Calculated properties

PtZn$_4$ (I4/m)
functional: r2SCAN meta-GGA
worst-axis ρ$_{0λ}$: 13.3 ×10⁻¹⁶ Ω m²

RbNbS$_3$ (Cmc2$_1$)
functional: HSE06 hybrid DFT
calculated band gap: 1.3 eV

WMo$_2$ (Cmcm)
functional: r2SCAN meta-GGA
imaginary part of the interband dielectric function at 0.5 eV: 20
imaginary part of the interband dielectric function at 0.75 eV: 22
imaginary part of the interband dielectric function at 1 eV: 21
imaginary part of the interband dielectric function at 1.25 eV: 18
imaginary part of the interband dielectric function at 1.5 eV: 21
imaginary part of the interband dielectric function at 2 eV: 29

Rh2VTe6 (C2/m)
functional: r²SCAN+rVV10
Fermi-level density of states: 0.38 per eV per atom

CrGeNbO$_6$ (P4$_2$nm)
functional: r²SCAN+U
formation energy relative to the convex hull: 22 meV atom⁻¹
mass density: 5.58 g/cm³

Ca2Pd3ZnGe4 (P-4m2)
functional: r2SCAN meta-GGA
average Bader charge of Ca: 1.43 e
average Bader charge of Pd: -0.81 e
average Bader charge of Zn: 0.15 e
average Bader charge of Ge: -0.15 e

TlTmSnBr$_6$ (P312)
functional: r²SCAN+rVV10 shifted to the HSE06 gap
remark: 4f levels left out
photon energy at which the direct absorption coefficient reaches 1 μm⁻¹: 4.00 eV
calculated offset of the absorption onset above the band gap: 0.08 eV
photon energy at which the direct absorption coefficient reaches 10 μm⁻¹: 4.10 eV
direct absorption coefficient at 589 nm: 0.00 per μm
η$_{max}$ of an ideal 0.5 μm thick solar cell (direct transitions only): 0.0 %

YFe$_2$C$_2$ (Fddd)
functional: r2SCAN meta-GGA
Y 4d PDOS per atom integrated over occupied states: 2.1
Fe 3d PDOS per atom integrated over occupied states: 6.8
iron 3d band centre (filled states only, Fermi level at zero): -2.58 eV
C 2p PDOS per atom integrated over occupied states: 3.3
carbon 2p band centre (filled states only, Fermi level at zero): -4.95 eV

Cu6TaVSe8 (P-4m2)
functional: r2SCAN meta-GGA
Cu 3d PDOS per atom integrated over occupied states: 9.7
occupied Cu 3d band centre relative to the VBM: -2.35 eV
Ta 5d PDOS per atom integrated over occupied states: 4.0
V 3d PDOS per atom integrated over occupied states: 3.9
occupied V 3d band centre relative to the VBM: -2.43 eV
Se 4p PDOS per atom integrated over occupied states: 4.6

Bi$_6$ZrO$_8$(PO$_4$)$_2$ (C2)
functional: r2SCAN meta-GGA
shear modulus G: 25.7 GPa
tensile modulus: 67.8 GPa
Poisson coefficient: 0.32
mass density: 7.73 g/cm³
bulk modulus: 58.9 GPa
universal anisotropy index (5G_V/G$_R$ + K$_V$/K$_R$ − 6): 4.3

Y3Fe7B2 (R-3m)
functional: r2SCAN meta-GGA
second-order elastic constant C$_{11}$: 212 GPa
second-order elastic constant C$_{12}$: 57.0 GPa
second-order elastic constant C$_{13}$: 72.3 GPa
second-order elastic constant C$_{33}$: 241 GPa
second-order elastic constant C$_{44}$: 73.7 GPa
second-order elastic constant C$_{14}$: 3.4 GPa

Gd$_3$NCl$_6$ (P$\bar{1}$)
functional: r2SCAN meta-GGA
mean atomic volume: 24 Å3/atom